Computed values

CuSb$_{2}$Se$_{6}$ (C2/m, #12) / MACE-MPA-0 (machine-learned potential) (remark: doubtful: it includes the strain energy of another functional's geometry) / E$_{f}$: -0.06 eV atom⁻¹
Ti9O17 (P-1), +2% biaxial strain in the (010) plane / r2SCAN+D3(BJ)-ATM / density of states N(E) averaged over approximately E$_{F}$ ± 0.4 eV: 0.537 states/eV per atom / strain energy E$_{s}$: 9.399 meV/atom / average in-plane stress (σ$_{xx}$ + σ$_{yy}$)/2 (tensile > 0): 6.936 GPa
Zn$_{5}$MgSe$_{6}$ (P3m1, #156) / PBE0@PBE / calculated VBM–CBM gap: 3.20 eV
PtNiO$_{4}$ (P-3m1, #164), -3% strain along [0001], no Poisson relaxation / rVV10 (remark: doubtful: the gap is so narrow that the bands may be inverted) / direction-averaged hole mass m$_{h}$ (harmonic mean): 2.118 m₀
U$_{3}$O$_{8}$ (Cmmm, #65) / PBEsol+SOC (remark: doubtful) / density of states N(E) averaged over approximately E$_{F}$ ± 0.4 eV: 0.937 states/eV per atom / largest on-site spin moment: 0.421 μB / maximum on-site orbital magnetic moment (absolute value): 0.614 μB
Co5Cu4 (I4/mmm) / MS-B86bl / magnetic moment per atom: 1.01 Bohr magnetons per atom
bromoform (CHBr$_{3}$) (P6$_{3}$, #173), P = 1.5 GPa / HSE06+D3 / calculated VBM–CBM gap: 5.03 eV
Au$_{8}$Li$_{3}$ (C2/m, #12) / SevenNet-0 (machine-learned potential) / bulk modulus B: 95 GPa
La$_{3}$Ca$_{3}$As$_{2}$PS$_{3}$ (Cm, #8), keeping the Ca$_{3}$Y$_{3}$As$_{2}$PS$_{3}$ lattice / r2SCAN+D3(BJ) / direction-averaged hole mass m$_{h}$ (harmonic mean): 0.567 m₀
In2C3P6 (Cmmm) / MS0 / mean atomic volume: 21.1 A^3/atom
Pt$_{3}$ZnMgSi (R3m, #160) / HSE06 / mean atomic volume: 15.7 A^3/atom
NaCl-type BiNp / HSE06 / mean atomic volume: 32.2 A^3/atom
ScLiTe$_{2}$ (Pnnm, #58) / HSE06 / calculated VBM–CBM gap: 1.18 eV
AuAgO$_{2}$ (Cmcm, #63) / MACE-MPA-0 (machine-learned potential) (remark: without LO-TO splitting) / highest phonon wavenumber at q = 0 (without LO–TO splitting): 514 cm⁻¹
Sn$_{2}$Cd$_{2}$S$_{3}$Se (R-3m, #166) / r²SCAN / ρ: 5.738 g/cm^3 / mean distance to the closest neighbouring atom: 2.824 angstrom / lattice parameter a: 4.027 angstrom / c: 39.41 angstrom / Cd-site bond length averaged over the 6 nearest neighbours: 2.773 angstrom
Sc$_{4}$PAsBi$_{2}$ (Imma, #74), C2/m-ordered, unlike-pair fraction 62% / MS0 (remark: doubtful: it includes the strain energy of another functional's geometry) / E$_{f}$: -1.09 eV atom⁻¹